Calculated properties

Crystal	Space group	System	Functional	Remark	Result
fully passivated Si(100)-2×1 with one OH on each dimer atom along one side of the row and one H on each along the other	-	band of the bend of SiH bonded to three Si (2 modes per cell) at the reacting site after the step O-H* + O-HfCl3* → (O)2HfCl2* + HCl (earlier: HfCl4 binds at O-H and loses Cl as HCl), lateral cell size 1.2 nm²	rev-vdW-DF2	not checked against measurements; the product may have lower forms	infrared intensity I<sub>⊥</sub> (per cell, field perpendicular to the surface plane) 0.7 km/mol
HfSiO4	I41/amd	Co on Hf's site, net spin 6 μB at charge +1 and 5 μB at charge 0	r2SCAN	the same atoms are lower as another defect; the spin is unsure; one charge would lose its carrier to a band; depends on the cell's size; such barriers missed their lab check, and real ones can be far lower	E<sub>b</sub>,p (classical, CC diagram, q = 0 before capture) 0.17 eV
hydroxylated (001) face of monoclinic-phase ZrO<sub>2</sub> bearing 7.5 bridging OH groups per square nanometer	-	C atom (in C9H24N3Zr; bonded to 3 H and N; one of 3 alike) of the adsorbed product of the step O-H* + Zr(NEtMe)4 → O-Zr(NEtMe)3* + HNEtMe, areal coverage of 0.93 per square nanometer	PBEsol ΔSCF on r2SCAN+rVV10 geometries	not checked against measurements; the product may have lower forms	shift in C 1s binding energy from C bonded to 3 H and N in gas-phase Zr(NEtMe)4 (mean over 4 atoms) -0.64 eV
zincblende gallium monoarsenide	-	B incorporated on the Ga sublattice neighboring a vacant As site, μ<sub>tot</sub>(q = +1) = 0 μB, μ<sub>tot</sub>(q = 0) = 1 μB, q = 0 in a metastable atomic configuration	HISS	-	generalized coordinate change ΔQ, charge states +1/0 1.60 amu^½ Å; max. atomic displacement, +1/0 0.19 Å
RuCp2 adsorbed on bare WC(0001), ending in W	-	1.14 intact molecules per nm²	r2SCAN+rVV10	partly dissociated, with a bond stretched by over 18%	net QTAIM charge of the adsorbate -2.07 e; adsorbate-induced work function change -1.64 eV
ordered Ga<sub>0.5</sub>Al<sub>0.5</sub>Sb	P-4m2, no. 115	C incorporated on the Sb sublattice, alloy with ordered site occupancies, growth conditions best suited to forming the defect, μ_C − μ_C(elemental) = 0 eV, μ_Sb − μ_Sb(elemental) = -0.09 eV	r2SCAN+rVV10 with HSE06 band edges	not checked against measurements	formation energy in the -1 charge state with the Fermi level at the valence band maximum 2.56 eV; ΔH<sub>f</sub> (E<sub>F</sub> = E<sub>VBM</sub> + E<sub>g</sub>/2) 2.02 eV
ordered Hf<sub>0.5</sub>Zr<sub>0.5</sub>O<sub>2</sub>	Pc, no. 7	Al incorporated on the Hf sublattice neighboring N incorporated on the O sublattice, polar orthorhombic phase, Hf and Zr in alternate (001) planes, charge +1, spin 1/2, on the O site with 2 Hf and 1 Zr at a mean 2.11 Å, about C1 symmetry, nucleus: Zr with 7 O at 2.04 to 2.30 Å, 3.08 Å from the atom with the most spin	DD-PBE0 on HSE06 geometries	-	⁹¹Zr quadrupole coupling constant C<sub>Q</sub> -41.8 MHz; net unpaired spin inside the atomic Voronoi polyhedron 0.009 electrons
monoclinic gallium sesquioxide	-	In incorporated on the Ga sublattice neighboring a vacant Ga site, charge -3, on the Ga site with 4 O at 1.84 to 1.87 Å, the Ga site with 4 O at 1.84 to 1.87 Å, the Ga site with 4 O at 1.84 to 1.87 Å and the Ga site with 6 O at 1.94 to 2.08 Å, atom: Ga with 6 O at 1.89 to 2.17 Å, part of the defect	HSE06 ΔSCF on r2SCAN geometries	such values missed their lab check, which had only other elements	Ga 2p BE shift referenced to the mean over Ga sites in the pristine host -1.44 eV
extra Cl atom at the dangling bond of a Si atom bound to three C atoms near the interface in model 2 of SiO<sub>2</sub> on the (0001) and (000-1) faces of 4H-SiC	-	0.8 Å deep in 4H-SiC, interface 1, Si-face (0001) 4H-SiC/SiO<sub>2</sub>	HSE06	one site in one model; shallow levels aren't counted; a lower structure may be missing	thermodynamically stable charge state over the entire 4H-SiC band gap 0.00 e
BAs (F-43m) with O on 1.56% of the As sites (5.7×10²⁰ cm⁻³)	-	periodic array of neutral dopants, at the undoped r2SCAN lattice, site symmetry mm2, no spin-orbit coupling	LAK on r2SCAN geometries	not checked against measurements; another form is close in energy, and other methods may prefer it	calculated second-lowest majority-spin impurity band in the forbidden gap, mean energy relative to the valence band edge 0.77 eV; calculated E<sub>min</sub> − E<sub>VBM</sub> of the second-lowest majority-spin impurity band in the gap 0.63 eV; calculated E<sub>top</sub> − E<sub>VBM</sub> of the second-lowest majority-spin impurity band in the gap 0.93 eV; occupation of the second majority-spin in-gap impurity band counted up from the lowest 0.0 %; share on O of the second-lowest majority-spin impurity band in the gap 4 %; weight of the second-lowest majority-spin in-gap impurity band on the atoms neighboring O 52 %
bixbyite diindium trioxide	Ia-3, no. 206	N incorporated on the O sublattice neighboring N incorporated on the O sublattice, charge state +2, total spin 1, approximate point group C2	DD-PBE0 on HSE06 geometries	-	sum of In atomic spin populations 0.14 electrons; sum of N atomic spin populations 1.67 electrons; sum of O atomic spin populations 0.19 electrons
zinc telluride	F-43m, no. 216	pure shear stress on the (111) plane in the [1-10] direction	r2SCAN	-	Zn-Te bond length (most elongated bond of this type) under a shear strain of 0% 2.648 Å; Zn-Te bond length (most elongated bond of this type) under a shear strain of 1.4% 2.648 Å; Zn-Te bond length (most elongated bond of this type) under a shear strain of 3.5% 2.650 Å; Zn-Te bond length (most elongated bond of this type) under a shear strain of 7% 2.654 Å; Zn-Te bond length (most elongated bond of this type) under a shear strain of 10.5% 2.660 Å; Zn-Te bond length (most elongated bond of this type) under a shear strain of 14% 2.669 Å
elementary step N<sub>2</sub>H<sub>4</sub>* → NH<sub>2</sub>NH* + H* on N(CH<sub>3</sub>)<sub>2</sub>-covered Mo(321) with 3.6 preadsorbed N(CH<sub>3</sub>)<sub>2</sub> per nm²	-	simulation cell of 1.11 nm² in the surface plane	rev-vdW-DF2	-	d<sub>TS</sub>(N-H), breaking bond 1.31 Å; rigid-slab imaginary frequency at the first-order saddle point, given as a positive number 1164 cm⁻¹; net charge on the adsorbate at the saddle point (Bader partitioning) -0.35 e; ZPE difference between transition state and initial state -0.17 eV
amorphous Si<sub>2</sub>N<sub>2</sub>O terminated with 1.7 NH<sub>2</sub>, 3.4 OH and 3.4 NH per nm²	-	Br atom (no bond to the surface; accepting 3 H bonds from N, accepting an H bond from O) of reacted HBr (split into Br (with no bond to the surface) and H (on N)), areal coverage of 0.85 per square nanometer	r2SCAN on r2SCAN+rVV10 geometries	one small patch, and a learned potential made the glass; the surface is metastable, as it has a lower form; other products may be lower	Bader charge on Br in the ground state -0.74 e; Q<sub>Bader</sub> of Br (final state, incl. core-hole charge) 0.06 e; screening electrons gained by the adsorbate with the core hole (Bader count, which overstates charge transfer) 0.20
4H-SiC(0001) with a single hydrogen atom chemisorbed on each first-layer Si atom	-	etch step (*C)3Si• + BCl3(g) → (*C)3SiCl + BCl2(g) (the dangling bond taking Cl from BCl3), periodic slab with a lateral area of 0.98 nm²	HSE06-D3(BJ)//r2SCAN+rVV10	on the hexagonally stacked one of this polytype's two terraces	calculated E<sub>gap</sub> (thin slab, incl. surface states, before reaction) 2.21 eV; vacuum-referenced highest occupied eigenvalue of the slab prior to the step -5.63 eV; slab LUMO energy vs. vacuum before the reaction step -3.42 eV; calculated thin-slab bandgap (transition state, surface states included) 1.08 eV; calculated post-step slab gap (thin slab, incl. surface states, free of gaseous products) 3.42 eV; slab HOMO energy vs. vacuum after reaction, with any gas-phase product removed -6.67 eV
non-crystalline In–Ga–Zn oxide with [In]:[Ga]:[Zn] = 5:1:3	-	In atom (bonded to 5 O; 2.58 Å from the defect) at interstitial H (charge +1; as a hydroxyl; nearest metals In at 2.6 Å, In at 2.6 Å, In at 2.7 Å, In at 2.7 Å and In at 2.8 Å)	r2SCAN	not checked against measurements; a learned potential made the glass; without the cell's charged background, about 0.2 eV higher per unit of positive charge; with the core hole its sign may differ	initial-state In 1s core-level shift (CLS) from the mean In binding energy in the defect-free film 0.47 eV; In 1s binding energy shift in the initial-state approximation, relative to the same atom without the defect 0.09 eV
beta-trisilicon tetranitride	-	Si on the N site neighboring Ti incorporated on the Si sublattice, charge +2, spin 3/2, on the N site with 3 Si at a mean 1.74 Å, about Cs symmetry, nucleus: Ti with 5 N at 2.34 to 2.75 Å and 3 Si at 2.56 to 2.66 Å, part of the defect and with the most spin	PBEsol on HSE06 geometries	transition-metal guests' couplings missed their lab check; the ground state is unsure; the orbital term is left out, and may be large	⁴⁷Ti anisotropic hyperfine coupling b (A∥ = a + 2b) 0.74 MHz
non-crystalline TiSi<sub>2</sub>O<sub>6</sub>	-	one CH4 molecule, most favorable site in one cell, center to nearest glass atom 3.24 Å before insertion, shortest contact after insertion 2.45 Å for H–O, no thermal motion	r2SCAN+rVV10	a learned potential made the glass	13th highest guest harmonic frequency in the frozen-host approximation 120 cm⁻¹; 14th highest guest harmonic frequency in the frozen-host approximation 90 cm⁻¹
cleavage by aqueous HCl of the Ti–N bond in a Ti(OH)<sub>3</sub>-NH<sub>2</sub> cluster modeling the oxidized surface of titanium nitride	-	1 M pre-complexed etchant, +3 explicit H2O, new metal-ligand bond forms first	ωB97M-V/SMD//B3LYP-D4	this method missed its lab check; the metal has fewer neighbors than in many solids, so may react far more easily than its film; the metal may hold too few waters; ωB97M-V's barriers on metals are below measured ones	ΔG‡(25 °C, largest rise from reactants or any earlier minimum) 43.7 kJ mol⁻¹; log10 of the reaction rate per bond in 1/s from the Eyring equation at 25 °C with the preassociated etchant complex at 1 M 5.1
2H-tungsten(IV) selenide	-	N incorporated on the Se sublattice neighboring O incorporated on the Se sublattice, 2H polytype, at the measured lattice, charge -1, C3v symmetry, local vibrational mode: the 3rd highest of 5, shared by the defect's N and O	RPBE	-	harmonic vibrational frequency 493 cm⁻¹
bare Pd(111)	-	Cl atom (in Cl4W; bonded to W, and to Pd of the surface; one of 3 alike) of the adsorbed product of the step WCl5 → WCl4* + Cl*, coverage 0.95 per nm²	r2SCAN ΔSCF on r2SCAN+rVV10 geometries	not checked against measurements; the product may have lower forms	Cl 2p3/2 binding energy shift relative to Cl bonded to H in gas-phase HCl (work function of the adsorbate-free surface added) -3.95 eV; Cl 2p3/2 BE shift, initial-state part (adsorbate-free surface WF added, reference: Cl bonded to H in gas-phase HCl) 0.50 eV; Cl 2p3/2 BE shift due to final-state effects, referenced to Cl bound to H in HCl vapor (WF of the adsorbate-free surface added to the BE) -4.45 eV
non-crystalline In–Ga–Zn oxide with [In]:[Ga]:[Zn] = 1:3:6	-	Zn atom (bonded to 4 O; 3.76 Å from the defect) at an O vacancy holding one H (charge +1; as H on metal; the missing O was bonded to 2 Ga and 2 Zn; nearest metals Zn at 1.8 Å, Ga at 1.9 Å, Ga at 2.4 Å, Zn at 2.4 Å and Ga at 3.5 Å)	r2SCAN	not checked against measurements; a learned potential made the glass; without the cell's charged background, about 0.2 eV higher per unit of positive charge; with the core hole its sign may differ	initial-state Zn 1s core-level shift (CLS) from the mean Zn binding energy in the defect-free film -0.08 eV; Zn 1s binding energy shift in the initial-state approximation, relative to the same atom without the defect 0.18 eV
rhombohedral moly disulfide	-	Ca incorporated on the Mo sublattice	r2SCAN+rVV10 with HSE06 band edges	-	ε(-1/0) − E<sub>v</sub> 0.21 eV; E<sub>c</sub> − ε(-1/0) 1.22 eV; ε(-2/-1) − E<sub>v</sub> 0.73 eV; E<sub>c</sub> − ε(-2/-1) 0.69 eV
non-crystalline In–Ga–Zn oxide with [In]:[Ga]:[Zn] = 10:1:1	-	In atom (bonded to 6 O; 3.06 Å from the defect) at interstitial H (charge -1; as H on metal; nearest metals In at 1.8 Å, In at 2.6 Å, In at 2.9 Å, In at 3.0 Å and In at 3.1 Å)	HSE06 on r2SCAN geometries	such values missed their lab check, which had only other elements; a learned potential made the glass; the structure isn't a minimum in HSE06; usually not the lowest form at this charge	indium-115 quadrupolar coupling C_Q 376 MHz
sapphire (aluminum(III) oxide)	-	C incorporated on the Al sublattice neighboring a vacant Al site, charge +2, spin 2, about C1 symmetry, nucleus: O with 4 Al at 1.87 to 2.00 Å, 9.22 Å from the atom with the most spin	PBEsol on HSE06 geometries	the ground state is unsure	isotropic hyperfine interaction with the oxygen-17 nucleus -4.67 MHz; anisotropic part b of the ¹⁷O hyperfine interaction (A∥ = a<sub>iso</sub> + 2b) -6.34 MHz; ¹⁷O quadrupole coupling constant 3.01 MHz; net unpaired spin inside the atomic Voronoi polyhedron 0.160 electrons
ferroelectric o-phase (Pca21) ZrO<sub>2</sub> (001) layer between two grounded Ti-terminated TiN (111) contacts	-	8 cation planes thick, rock-salt TiN strained to fit the film, abrupt single-domain model, polarization counted from cubic fluorite, with 1/2 O removed and 1/2 F added for each outermost cation at its top interface, polarized toward the top interface, at the interface that the polarization points away from	r2SCAN+rVV10	not checked against measurements	height of the first electrode layer above the film's outermost cations 2.79 Å; corrugation of the electrode plane nearest the film 0.17 Å; Q<sub>Bader</sub>/A of the electrode's nearer half 5.98 e/nm²; mean Bader charge q<sub>Bader</sub> of the film's outermost O -1.41 e; largest outward offset of the film's O from its terminal cation layer 1.64 Å
a-InZnO (In:Zn = 5:1)	-	O atom (neighbours Zn at 1.97 Å (which has 4 O), In at 2.10 Å (5 O), Zn at 2.10 Å (4 O), In at 2.33 Å (6 O); 1.61 Å from the defect) at an O vacancy (charge +2; the missing O was bonded to 1 In and 2 Zn; nearest metals Zn at 2.0 Å, Zn at 2.1 Å, In at 2.3 Å, Zn at 3.2 Å and In at 3.6 Å)	LAK with a full core hole on r2SCAN geometries	such values missed their lab check; a learned potential made the glass	O K-edge XAS onset shift vs. the same atom in the defect-free structure 0.01 eV; O K-edge XANES centroid shift (same atom, with defect minus without) 0.75 eV
CuAu-I Ga<sub>0.5</sub>Al<sub>0.5</sub>As	-	Rh incorporated on the Al sublattice, atomically ordered alloy	r2SCAN	-	Rh–As nearest-neighbour bond length for charge -2 2.41 Å; displacement of Rh from the lattice site in charge state -2 0.16 Å
gaseous AsH(NEt2)2	-	name: bis(diethylamino)arsine	G0W0@ωB97X-D3(BJ)//ωB97X-D3(BJ)	-	vertical ionization energy from occupied level 13 (counted from the HOMO, degenerate levels as one) 14.7 eV; vertical ionization energy from occupied level 14 (counted from the HOMO, degenerate levels as one) 15.6 eV; vertical ionization energy from occupied level 15 (counted from the HOMO, degenerate levels as one) 16.0 eV; vertical ionization energy from occupied level 16 (counted from the HOMO, degenerate levels as one) 16.4 eV; vertical ionization energy from occupied level 17 (counted from the HOMO, degenerate levels as one) 18.2 eV; vertical ionization energy from occupied level 18 (counted from the HOMO, degenerate levels as one) 18.7 eV
wurtzite InN	P63mc	La on In's site, neutral, 1e20 defects/cm³, averaged over directions	HSE06 (partly with r2SCAN force constants) + T-matrix and Boltzmann transport	the same calculation in r2SCAN missed its lab check	LTC at 300 K with the defect modelled solely by its mass difference ΔM 120 W/m-K; LTC at 300 K with the defect modelled solely by changes in interatomic force constants 82.9 W/m-K
wurtzite GaN	P63mc	interstitial W, charge +1, spin 1/2, about Cs symmetry, nucleus: W with 3 N at 1.81 to 2.16 Å and 4 Ga at 2.34 to 2.71 Å, part of the defect and with the most spin	PBEsol on HSE06 geometries	transition-metal guests' couplings missed their lab check; much of the isotropic part may be the PAW potential's error; the PAW potential made test molecules' isotropic parts too large; the orbital term is left out, and may be large; the isotropic part lacks core polarization	¹⁸³W Fermi contact coupling a<sub>iso</sub> -11.6 MHz
α-quartz silicon(IV) oxide	P3<sub>2</sub>21, no. 154	Cd incorporated on the Si sublattice, charge +1, spin 3/2, about C1 symmetry, nucleus: Cd with 5 O at 2.02 to 2.49 Å, part of the defect, 3.08 Å from the atom with the most spin	PBEsol on HSE06 geometries	a lower, rearranged state exists; the isotropic part lacks core polarization	Fermi contact coupling constant of ¹¹¹Cd 64.1 MHz; anisotropic ¹¹¹Cd hyperfine coupling constant b (A∥ = a + 2b) 2.71 MHz